Formula  Symmetry  System  Functional  Remark  Mean atomic volume [Å3/atom]
monoclinic FeSeO  #14  at p = 10 GPa  DFT-r2SCAN  -  11
C16H15  P-1  at 1 GPa  HSE06+D3(BJ)  doubtful: the cell isn't fully relaxed  8